Formula  Space group  System  Method  Result  measured
zinc-blende gallium arsenide(110) surface  -  8.0 Å thick  HSE06@PBE  EA 3.74 eV  electron affinity = 4.07 eV (single crystal, (110) face, photoelectric threshold minus gap)
silica (SiO2)  Cc, #9  -  HSE06@PBE  calculated E_gap 7.42 eV  SiO2 (phase not stated): band gap = 9.0 eV (300 K)